DFT results

HSE predicts that tantalum on the silicon site (Ta_Si) in 4H-carborundum (substitutional site 2a, coordination number 4 with C ligands, mean bond length at the site 1.88 Å) has a distance from the Ta atom to its nearest neighbour, C (charge +1) of 2.01 Å, a displacement of the Ta atom from the lattice site (charge +1) of 0.05 Å, a distance from the Ta atom to its nearest neighbour, C (charge 0) of 2.02 Å, a displacement of the Ta atom from the lattice site (charge 0) of 0.17 Å, a distance from the Ta atom to its nearest neighbour, C (charge -1) of 2.06 Å and a displacement of the Ta atom from the lattice site (charge -1) of 0.30 Å.